Calculations on a CH3C(CH2)NCH2 surface species on NiSi(010) with Ni and Si in the outermost layer (axis lengths b < a < c) with rev-vdW-DF2 yield a nearest surface Si distance from adsorbate C of 1.97 Å, a nearest surface Si distance from adsorbate N of 1.88 Å, a longest carbon-nitrogen bond length in the adsorbate of 1.47 Å and a r_max(C–C), adsorbate-internal bonds of 1.50 Å. With RPBE, we obtain for nitrogen interfacial diffusion at the coincidence-lattice interface of Mo(110) against Ti-terminated TiN(111) (matched at 14:13 surface cells, rotated by 0.8°, TiN strained by 0.2% and -2.7%) (remark: the same calculation in r2SCAN missed its lab check; an idealized interface) an Em(N_i) along [-111] of 2.04 eV and an Em(N_i) along [1-12] of 2.04 eV. Calculations on an In atom (bonded to 5 O; to 6 O without the defect; 3.78 Å from the defect) at interstitial H (charge +1; as a hydroxyl; nearest metals Zn at 2.4 Å, Zn at 2.5 Å, In at 2.6 Å, In at 2.9 Å and Zn at 2.9 Å) in amorphous In-Zn oxide (In:Zn = 1:3) with r2SCAN (remark: not checked against measurements; a learned potential made the glass; includes a lasting rearrangement of the glass; without the cell's charged background, about 0.2 eV higher per unit of positive charge; with the core hole its sign may differ) yield an initial-state chemical shift of the In 1s binding energy from its mean in the defect-free film of -0.15 eV and a change in the atom's initial-state In 1s binding energy on introducing the defect of -0.12 eV. With r2SCAN, we obtain for interstitial P at the Σ3 (111)[1-10] symmetric tilt grain boundary in bcc W (one P atom per 0.17 nm² of boundary, pulled along its normal at 0 K with the lateral lattice held, 30-site bicrystal 4.5 Å across at its narrowest with boundaries 14 Å apart, strain counted from the clean bicrystal's length, tension positive) (remark: not fully relaxed; a rearranged structure's, as it has already given way in part) a normal stress under 24.75% tensile strain of 20.9 GPa, a normal stress under 25.5% tensile strain of 19.2 GPa and a normal stress under 27% tensile strain of 20.0 GPa. Calculations on a Zn atom (with a share of the trapped electrons; neighbours O at 1.86, 1.99 and 2.01 Å; nearest metal In at 2.66 Å; 5.62 Å from the defect) at interstitial H (charge -1; as a hydroxyl; nearest metals In at 2.5 Å, In at 2.7 Å, In at 2.8 Å, In at 2.8 Å and In at 3.1 Å) in a-In-Zn-O (cation ratio In:Zn = 1:1) with r2SCAN (remark: a learned potential made the glass; it may ionize in a larger cell; metals trap two of the electrons, and in HSE06 such forms are almost never as stable as charge +1) yield a change in s-orbital occupation in the atomic sphere relative to the same atom in the defect-free structure of 0.06. With ωB97X-D3(BJ), we obtain for the reactant complex (RC) of the protolysis NbBr5(g) + H2O2(g) → Nb(OOH)Br4(g) + HBr(g) (singlet) an entropy relative to the separated reactants at 298 K and 1 bar of -154.1 J/(mol K) and a sum of Hirshfeld atomic charges Σq over the fragment from reactant 1 of -0.10 e. Calculations on gaseous Mn(EtCp)2 (name: bis(ethylcyclopentadienyl)manganese) with binary-encounter-Bethe (BEB) theory on G0W0 levels//ωB97X-D3(BJ) (remark: not checked against measurements; a ground state's spin is unsure) yield a total electron-impact ionization cross section Q_ion(8 eV) of 0.337 Å², a total electron-impact ionization cross section Q_ion(10 eV) of 1.68 Å², a total electron-impact ionization cross section Q_ion(12 eV) of 3.36 Å², a total electron-impact ionization cross section Q_ion(15 eV) of 7.74 Å², a total electron-impact ionization cross section Q_ion(20 eV) of 16.4 Å² and a total electron-impact ionization cross section Q_ion(30 eV) of 28.9 Å². Calculations on a bilayer of GaSe-type In2SeTe (Te-In-In-Se from the bottom) on GaSe-type In2SeTe (Se-In-In-Te from the bottom) sliding from AbbA BaaB to AbbA CbbC stacking (sites lettered from the bottom, anions in capitals) with optB86b-vdW (remark: not checked against measurements; sensitive to the choice of valence shells) yield an interlayer binding energy (in AbbA BaaB stacking) of 18.95 meV/Å², a sliding barrier out of AbbA BaaB stacking of 23.83 meV per unit cell, a sliding barrier per area (out of AbbA BaaB stacking) of 1.583 meV/Å², a sliding barrier out of AbbA CbbC stacking of 19.73 meV per unit cell and a peak interlayer shear stress (out of AbbA BaaB stacking) of 309 MPa. Calculations on one extra Cr atom in hafnium diboride (HfB2) in P6/mmm (having taken the site of one B, which it pushed off) with PBEsol on r2SCAN geometries yield an atomic magnetic moment of chromium of 0.95 μB. Calculations on an O atom (bonded to 1 Ga and 3 Zn; 3.86 Å from the defect) at an O vacancy holding one H (charge -1; as H on metal; the missing O was bonded to 2 Ga and 2 Zn; nearest metals Ga at 1.1 Å, Ga at 1.7 Å, Zn at 2.3 Å, Zn at 2.4 Å and Zn at 3.5 Å) in a-Ga-Zn-O (cation ratio Ga:Zn = 1:1) with r2SCAN (remark: not checked against measurements; a learned potential made the glass; metals trap two of the electrons; without the cell's charged background, about 0.2 eV higher per unit of positive charge; with the core hole its sign may differ) yield an initial-state chemical shift of the O 1s binding energy from its mean in the defect-free film of -0.09 eV and a change in the atom's initial-state O 1s binding energy on introducing the defect of 0.08 eV. Calculations on a Zn atom (bonded to 4 O; 3.04 Å from the defect) at an O vacancy holding one H (charge +1; as H on metal; the missing O was bonded to 1 Ga and 2 Zn; nearest metals Zn at 1.7 Å, Zn at 1.8 Å, Ga at 2.9 Å, Zn at 3.0 Å and Zn at 3.5 Å) in a-Ga-Zn-O (cation ratio Ga:Zn = 1:5) with HSE06 on r2SCAN geometries (remark: such values missed their lab check; a learned potential made the glass; the sign means little, as η is near 1) yield a ⁶⁷Zn NMR quadrupolar coupling parameter C_Q of -26.6 MHz. Calculations on C_O-H complex near the a-HfO2/a-InGaZnO4 interface (1.0 Å into the amorphous InGaZnO4 from interface 2) with HSE06 (remark: one site in one model; includes a wider rearrangement of the stack; the passivant doesn't stay bonded at the defect; an unsure charge correction; not checked against measurements) yield a DFT reaction energy of passivation against H2 molecules, EF at mid-gap in amorphous InGaZnO4 (negative values exothermic) of -1.37 eV. Calculations on In on Ti's site in anatase TiO2 in I41/amd with HSE06 (remark: the host's gap is unsure; not checked against measurements) yield a (2+/+) charge transition level above the VBM of 0.96 eV, a (2+/+) charge transition level below the CBM of 2.72 eV, a (+/-) charge transition level above the VBM of 1.06 eV and a (+/-) charge transition level below the CBM of 2.62 eV. Calculations on the aqueous cleavage of the Sn-N bond of Sn(OH)3-NHSn(OH)3 (a cluster model of the oxidised surface of a nitride of Sn) by water (3 further explicit waters, in pure water, hydrolysis) with ωB97M-V/SMD//B3LYP-D4 (remark: this method missed its lab check; includes the metal's uptake of water; the metal may hold too few waters; forms with a further bridge, which can be much lower, were left out) yield a Gibbs free energy of the reactant complex relative to the separated reactants at 25 °C of -107.5 kJ mol⁻¹ and a G(product complex) − G(separated reactants) at 25 °C of -110.9 kJ mol⁻¹. With r2SCAN on r2SCAN+rVV10 geometries, we obtain for a free-standing (101) film of 8 cation layers cut from polar orthorhombic (Pca21) Hf0.5Zr0.5O2 (polar axis c, Hf and Zr in alternate planes, with 2 × (O replaced by 2 F) on each face per 37 Å² cell) (remark: not checked against measurements; includes the effect of the field from its faces' net charge; the bare film is only metastable; it may have no barrier to the lower form; only metastable) a ΔE per O → 2 F exchange vs. the bare slab (HF in, H2O out, negative if favorable) of -2.672 eV. With r2SCAN, we obtain for a Sc-on-Al substitution neighboring a Ti-on-Al substitution in wurtzite aluminum nitride (charge +1) a Bader partial charge q on one nitrogen atom lying 3.4 Å from the defect center of -2.25 e, a Bader partial charge q on one aluminum atom lying 3.5 Å from the defect center of 2.40 e, a Bader partial charge q on one aluminum atom lying 3.8 Å from the defect center of 2.40 e, a Bader partial charge q on one aluminum atom lying 4.1 Å from the defect center of 2.40 e, a Bader partial charge q on one nitrogen atom lying 4.3 Å from the defect center of -2.39 e and a mean QTAIM charge q(Al) of 2 atoms 4.4 Å from the centre of the defect of 2.40 e. Calculations on an Y-on-Zr substitution neighboring an O monovacancy in monoclinic zirconium dioxide in P21/c (in its lowest form at each charge) with HSE06 (remark: not checked against measurements) yield a ΔEf (q = -1, EF = E_VBM) at a hydrostatic volume change ΔV/V0 = -1.5% of 90 meV, a ΔEf (q = -1, EF = E_VBM) at a hydrostatic volume change ΔV/V0 = +1.5% of -74 meV, a strain-induced shift in formation energy under -2% in-plane biaxial strain on (001), q = -1, EF = E_VBM of 193 meV, a strain-induced shift in formation energy under +2% in-plane biaxial strain on (001), q = -1, EF = E_VBM of -176 meV, a strain-induced shift in formation energy for charge state q = -1 with EF at the valence band maximum, uniaxial stress along [100], ε = -1% of 52 meV and a strain-induced shift in formation energy for charge state q = -1 with EF at the valence band maximum, uniaxial stress along [100], ε = +1% of -52 meV. With harmonic transition-state theory on optB88-vdW//rev-vdW-DF2, we obtain for the bond-breaking step that turns adsorbed Al(CH3)2F into adsorbed Al(CH3)2 plus fluorine adatom on Al/Ru-terminated RuAl(110) (remark: the same calculation in rev-vdW-DF2 missed its lab check on barriers) a log10(k1/s⁻¹), forward step, T = 200 °C of 5.5, a log10(k1/s⁻¹), forward step, T = 300 °C of 6.9, a log10(k1/s⁻¹), forward step, T = 400 °C of 7.8, a log10 of the backward rate constant in site⁻¹ s⁻¹ at 300 °C and unit coverages of 11.0 and a log₁₀ of the surface reaction probability per collision from the gas phase at 300 °C of 0.0. With binary-encounter-Bethe (BEB) theory on Hartree-Fock orbitals with an ωB97M-V threshold, we obtain for gaseous pyridine (remark: not checked against measurements) a total electron-impact ionization cross section Q_ion(10 eV) of 0.0836 Å², a total electron-impact ionization cross section Q_ion(12 eV) of 0.804 Å² and a total electron-impact ionization cross section Q_ion(15 eV) of 1.94 Å². With rev-vdW-DF2, we obtain for adsorbed Al(CH3)ClI on the Al/Cu-terminated (001) facet of the η2 phase of CuAl (lattice parameters a > c > b) (remark: this method missed its lab check on binding energies) a Gibbs free energy change on adsorption (harmonic) at 200 °C and 10 Pa of -0.76 eV, a Gibbs free energy change on adsorption (harmonic) at 300 °C and 10 Pa of -0.48 eV and a Gibbs free energy change on adsorption (harmonic) at 400 °C and 10 Pa of -0.21 eV. With r2SCAN+rVV10//rev-vdW-DF2, we obtain for the Al(N(CH3)2)3Cl surface species on the Al-terminated (10-11) facet of Ni2Al3 (remark: the same calculation in rev-vdW-DF2 missed its lab check) a formation energy referenced to solid Al and gas-phase CH4, NH3, HCl and H2 of 0.49 eV. Calculations on an H atom (neighbours Ga at 1.61 Å (which has 3 O); nearest O at 2.54 and 2.57 Å; H at 1.82 Å) at an O vacancy holding two H (charge +1; as two H on metals; the missing O was bonded to 2 Ga and 1 Zn; nearest metals Ga at 1.8 Å, Ga at 2.2 Å, Zn at 2.3 Å, Ga at 2.9 Å and Ga at 3.2 Å) in a-Ga-Zn-O (cation ratio Ga:Zn = 5:1) with LAK on r2SCAN geometries (remark: a learned potential made the glass; the structure isn't a minimum in HSE06; this form is never the stable one in HSE06) yield a s-like net spin within the atom's PAW radius of 0.088 electrons. With PBEsol on rescaled r2SCAN geometries (VASP), we obtain for substitutional Y solute on the B site at a coherent (111) twin boundary in boron arsenide (BAs) in F-43m (a rotation twin, charge 0) (remark: not checked against measurements) an E_seg at the site nearest the fault plane, negative for binding of 0.048 eV and a segregation energy at the lowest-energy site near the fault (negative = bound) of -0.200 eV. With RPBE//rev-vdW-DF2, we obtain for the Rh(100) surface reaction step RhCl(PF3)2(s) + BH2(s) → Rh(PF3)2(s) + BH2Cl(s), with (s) denoting an adsorbed surface species (remark: this method puts whole depositions too far uphill; a bond is so stretched that an adsorbate may be little more than its pieces; a ligand is bound by another atom than usual) an energy change of the surface reaction, each species adsorbed on its own of 1.04 eV. Calculations on a surface Pt atom (bonded to 9 Pt, and to C and Co of the adsorbate; 0.3 Å above the adsorbate-free surface's top heavy atom) beside the adsorbed product of the step CoCp(CO)2 → Co(C5H5)(CO)* + CO* on bare Pt(111) (coverage 0.94 per nm²) with r2SCAN+rVV10 (remark: not fully relaxed in its magnetic state; the product may have lower forms) yield a min. Pt-Pt bond distance of 2.79 Å, a largest bond length d(Pt–Pt) of 2.97 Å, a distance from surface Pt to the bonded C atom of the adsorbate of 2.02 Å and a distance from surface Pt to the bonded Co atom of the adsorbate of 2.64 Å. With r2SCAN ΔSCF on r2SCAN+rVV10 geometries, we obtain for a Cl atom (bonded to Mo, and to 2 Mo of the surface) of intact adsorbed MoOCl4 on p(2×1)-O/Mo(110) (0.5 ML, threefold hollow) (coverage 0.89 per nm²) (remark: not checked against measurements; partly dissociated, with a bond stretched by over 18%; at best metastable, as a reacted form is lower) a Cl 2p3/2 binding energy shift relative to Cl bonded to Mo in gas-phase MoOCl4 (work function of the adsorbate-free surface added) of -1.95 eV, a Cl 2p3/2 BE shift, initial-state part (adsorbate-free surface WF added, reference: Cl bonded to Mo in gas-phase MoOCl4) of 0.35 eV and a Cl 2p3/2 BE shift due to final-state effects, referenced to Cl bound to Mo in MoOCl4 vapor (WF of the adsorbate-free surface added to the BE) of -2.30 eV. Calculations on the etch step CHF3(g) → CHF2 (on 1 O) + F (on 1 W) (CHF3 breaking its C-F bond) on clean m-WO3(001) (1.08 nm² cell) with HSE06-D3(BJ)//r2SCAN+rVV10 (remark: not checked against measurements; a lower path may exist) yield an activation energy from the adsorbed state of 2.06 eV, an energy of the transition state relative to the isolated reactants of 1.68 eV, a reverse activation barrier, Ea,rev of 1.74 eV and an overall barrier (largest rise from any state to a later one) of 2.06 eV. With RPBE, we obtain for an individual molybdenum atom adsorbed on the (111) surface of gold under an equibiaxial compressive strain of 3% (remark: the same calculation in r2SCAN+rVV10 missed its lab check on metal adatoms; the adatom is metastable, as it's lower once it enters or rearranges the surface) an adsorption energy relative to the free atom (negative = bound) of -2.071 eV. With ωB97M-V//ωB97X-D3(BJ), we obtain for gaseous Ti(OtBu)4 (name: tetrakis(tert-butoxo)titanium) a Ti 3d character of the excess-electron orbital in the relaxed anion of 82 %, an O 2p character of the excess-electron orbital in the relaxed anion of 7 %, a residual weight of the relaxed anion's extra-electron orbital after projecting out the occupied free-atom shells of 6 % and an RMS orbital radius of the additional electron in the relaxed negative ion of 1.2 Å. With r2SCAN+rVV10, we obtain for Mo(C6H6)2 adsorbed on the bare (0001) facet of Co (coverage 1.19 per nm², intact) (remark: partly dissociated, with a bond stretched by over 18%) a Bader net charge on the adsorbed molecule or its fragments of -0.55 e and an adsorbate spin magnetic moment from Hirshfeld partitioning (absolute value) of 0.15 μB. With r2SCAN on HSE06 geometries, we obtain for C on B's site next to interstitial H in BN in F-43m (charge +1, spin 1/2, about C3v symmetry, nucleus: N with 1 C at 1.44 Å and 3 B at 1.57 to 1.62 Å, 1.44 Å from the atom with the most spin, mean of 3 alike) a ¹⁴N nuclear quadrupole coupling constant of 2.79 MHz and a net unpaired spin inside the atomic Voronoi polyhedron of 0.021 electrons. Calculations on the band of the bend of OH bonded to Hf and In (one mode per cell) at the reacting site after the step Hf-O-H* + InMe3 → Hf-O-InMe2* + CH4 (earlier: HfCl4 binds at O-H and loses Cl as HCl, then H2O replaces the grafted group's Cl with OH, releasing HCl (three times)) on α-cristobalite SiO2(101) surface with 4.9 single silanol groups per nm² (1.6 nm² cell) with rev-vdW-DF2 (remark: not checked against measurements; the product may have lower forms) yield an infrared band strength per cell for out-of-plane polarisation of 0.4 km/mol.